- BaSrAu₄ intermetallic (P6/mmm): PBEsol+D3(BJ) average DOS within approximately ±0.2 eV of the Fermi level 0.330 states/eV per atom
- IrCo intermetallic (I4₁/amd): DFT-r2SCAN average DOS within approximately ±0.2 eV of the Fermi level 1.076 states/eV per atom, average vF 3.628 10⁵ m/s, spin polarisation in the vicinity of the Fermi level -22.64 %, maximum local spin moment 1.647 Bohr magnetons
- tantalum chromium sulfide Ta₂CrS₆ (C2/m): DFT-PBEsol average DOS within approximately ±0.2 eV of the Fermi level 0.280 states/eV per atom, spin polarisation in the vicinity of the Fermi level -48.35 %, maximum local spin moment 2.840 Bohr magnetons
- FePt₄ intermetallic (I4/m), (100) slab, 9.2 Å film: DFT-HSE06 average DOS within approximately ±0.2 eV of the Fermi level 0.574 states/eV per atom, spin polarisation in the vicinity of the Fermi level -35.54 %, maximum local spin moment 3.805 Bohr magnetons
- Au2PdSn (I-4m2): HSE12s average DOS within approximately ±0.2 eV of the Fermi level 0.328 states/eV per atom, average vF 10.30 10⁵ m/s
- ZrV₂Ga₄ intermetallic (I4/mmm): OFR2 average DOS within approximately ±0.2 eV of the Fermi level 0.363 states/eV per atom
- Nb4SiBi2, (100) film, about 10 Å thick (on the ordered crystal's own axes), with Ta for the outermost Nb: HSE03 average DOS within approximately ±0.2 eV of the Fermi level 0.480 states/eV per atom
- palladium gold tin antimonide PdAuSnSb (P3m1), (112̄0) slab, 8.4 Å film: DFT (LDA) average DOS within approximately ±0.2 eV of the Fermi level 0.443 states/eV per atom
- hafnium cobalt germanide Hf₂Co₃Ge (P6₃/mmc), (101̄0) slab, 4.3 Å film: DFT-r2SCAN average DOS within approximately ±0.2 eV of the Fermi level 1.086 states/eV per atom
- scandium hafnium boride Sc₂HfB₆ (P6/mmm), (101̄0) slab, 4.7 Å film: DFT-PBEsol average DOS within approximately ±0.2 eV of the Fermi level 0.468 states/eV per atom
- Lu₅Ir₂ intermetallic (C2/c), (001) slab, 7.0 Å film: DFT-r2SCAN average DOS within approximately ±0.2 eV of the Fermi level 0.800 states/eV per atom
- lanthanum aluminum silicide LaAlSi₂ (P3̄m1), (112̄0) slab, 8.3 Å film: DFT-HSE06 average DOS within approximately ±0.2 eV of the Fermi level 0.299 states/eV per atom
- La₂SbSe(112̄0) surface (R3̄m), 11.1 Å film: TM average DOS within approximately ±0.2 eV of the Fermi level 0.528 states/eV per atom
- Y₂CoZn intermetallic (P4/mmm): HSEsol average DOS within approximately ±0.2 eV of the Fermi level 0.439 states/eV per atom, spin polarisation in the vicinity of the Fermi level 12.55 %, maximum local spin moment 1.656 Bohr magnetons
- Sc₄CoCu₃ intermetallic (P4/mmm), (110) slab, 11.2 Å film: DFT-HSE06 average DOS within approximately ±0.2 eV of the Fermi level 0.530 states/eV per atom, spin polarisation in the vicinity of the Fermi level 4.11 %, maximum local spin moment 1.604 Bohr magnetons
- GeSiCSn (Pmm2): HSE12s average DOS within approximately ±0.2 eV of the Fermi level 0.110 states/eV per atom
- sodium oxide NaO₃ (Imm2), (010) slab, 10.8 Å film: HSE03 average DOS within approximately ±0.2 eV of the Fermi level 0.261 states/eV per atom
- palladium selenide PdSe (P4₂/mmc), (101) slab, 12.7 Å film: DFT (LDA) average DOS within approximately ±0.2 eV of the Fermi level 0.270 states/eV per atom
- hafnium titanium vanadium nitride HfTi₂V₂N₅ (I4/mmm), (110) slab, 8.5 Å film: HISS average DOS within approximately ±0.2 eV of the Fermi level 0.255 states/eV per atom
- YPd₆Zn₅ intermetallic (Cmmm), (010) slab, 12.3 Å film: DFT-PBEsol average DOS within approximately ±0.2 eV of the Fermi level 0.429 states/eV per atom
- Ba₂PtGa intermetallic (R3m), (112̄0) slab, 6.7 Å film: DFT-HSE06 average DOS within approximately ±0.2 eV of the Fermi level 0.841 states/eV per atom
- scandium copper selenide Sc₂CuSe (Cmcm): DFT-r2SCAN average DOS within approximately ±0.2 eV of the Fermi level 0.575 states/eV per atom
- lanthanum nickel silicide La₂Ni₃Si₂ (C2/m), (100) slab, 9.5 Å film: HISS+SOC average DOS within approximately ±0.2 eV of the Fermi level 0.476 states/eV per atom
- barium yttrium bismuth sulfide Ba₂Y₂Bi₂S (I4/mmm), (100) slab, 12.9 Å film: r2SCAN+SOC average DOS within approximately ±0.2 eV of the Fermi level 0.867 states/eV per atom